DFT results

ZrNI [R-3m]
functional: r2SCAN+D4
volume: 21 Å³ per atom